crystal	system	method	distance between the Sc and Br atoms whose bond is broken in the reaction [angstrom]	Mayer bond order (MBO) of the Sc–Br bond cleaved during the reaction	distance between the H and F atoms whose bond is broken in the reaction [angstrom]	Mayer bond order (MBO) of the H–F bond cleaved during the reaction	r(Sc–F) for the bond made in the reaction [angstrom]	MBO of the Sc–F bond that forms in the reaction
gas-phase adduct of ScBr<sub>2</sub>F with HF preceding protonolysis to ScBrF<sub>2</sub> and HBr	singlet state	ωB97X-D3(BJ)	2.51	0.85	0.97	0.82	2.20	0.29